Computed values

Au2CuPS4 (space group I-4) by r²SCAN (remark: doubtful) → mean electronic relative permittivity 10.75, long-wavelength refractive index (mean over directions) 3.279
Mg2PAs3 (space group Cmc21) by N12 (remark: doubtful) → mean electronic relative permittivity 11.74, long-wavelength refractive index (mean over directions) 3.427
GaAl3Sb3As (space group Pmm2) by r²SCAN+D4 (remark: doubtful) → mean electronic relative permittivity 10.91, long-wavelength refractive index (mean over directions) 3.304
lead metatantalate (space group P4/mmm), uniaxially strained by +2.25% along [001], zero transverse strain by GGA-PBEsol → mean electronic relative permittivity 6.131, long-wavelength refractive index (mean over directions) 2.476, birefringence (extraordinary less ordinary index) -0.088
BaBi2S4 (space group Cmcm) by GGA-PBEsol (remark: doubtful) → mean electronic relative permittivity 11.47, long-wavelength refractive index (mean over directions) 3.387
LiNbO3-type zinc metagermanate, shear strain of +5.4% between the [1-100] and [11-20] directions by r²SCAN+D3(BJ) → mean electronic relative permittivity 4.302, long-wavelength refractive index (mean over directions) 2.074
Y2Sc3In2N7 (space group R3m) by GGA-PBEsol (remark: doubtful) → mean electronic relative permittivity 9.969, long-wavelength refractive index (mean over directions) 3.157
Cs4Au2PAs (space group Amm2) by GGA-PBEsol (remark: doubtful) → mean electronic relative permittivity 7.565, long-wavelength refractive index (mean over directions) 2.750